r²SCAN run on LiMg2Au (F-43m) finished: width of the hyperbolic range of photon energy = 0.00 eV, chroma C* = 12, lightness L* = 83, redness a* = 6, yellowness b* = -10, least plasma energy over polarisations = 7.59 eV